* ordered Sb3Te0.5Se1.5 (#6): r²SCAN calculated band gap 0.00 eV
* HfV2SnS8 (P2/m), spins alternating (001) planes: rev-vdW-DF2 calculated band gap 0.00 eV
* MnNiSn4 (#123): SCAN (remark: not the ground state) magnetic moment 0.62 μB/atom
* Cs2AuBi (Cmcm), -1.5% biaxial strain in the (001) plane: r²SCAN energy relative to the unstrained cell 1.873 meV/atom, mean in-plane stress, positive in tension -0.429 GPa